Q: What does r2SCAN+D3(BJ) give for Cl2 Cs1 Na1 (#123) (remark: doubtful: it includes the strain energy of another functional's geometry)?
A: The energy of mixing ΔE_mix (reference states: NaCl and CsCl, both in space group Fm-3m) is 194.4 meV/atom.